Calculated properties

Calculations on ordered KNaS₀.₅Se₀.₅ (space group P4mm) with DFT-HSE06 yield a computed band gap of 3.21 eV.
Calculations on I₄K₂LiTl (space group P2/m) with DFT-HSE06 yield a computed band gap of 3.93 eV.